Calculated properties

With Meep, on r2SCAN with the gap of HSE06, we obtain for BeZnSi2N4 (space group #7) a wire-grid polarizer extinction ratio at 193 nm of 1.3 dB and a wire-grid polarizer transmittance at 193 nm of 85 %.
Calculations on V-phase Ni4Nb4Si7(501) (NSP calculation) with DFT (r2SCAN) yield a γ_surf of 2.14 J m-2.
Calculations on Heusler InPd2Sc (space group #225) with DFT (r2SCAN) yield a r2SCAN resistivity of a square wire of width 8 nm at 300 K, including any spin-orbit correction of 26.0 μΩ-cm, a Drude relaxation time at 300 K (r2SCAN, with any spin-orbit correction) of 8.4 fs, a ρph(77 K) from Ziman's formula (r2SCAN, with any SOC correction) of 3.58 μΩ-cm, a r2SCAN plasma energy including any spin-orbit correction of 5.90 eV, a phonon-limited TCR at 300 K (r2SCAN, including any SOC correction) of 0.344 % per K and a ratio of worst-direction to best-direction resistivity in r2SCAN, after any SOC correction of 1.00.
With DFT-PBEsol, we obtain for InRhSc4(111) (space group #216) a γ_surf of 1.30 J m-2.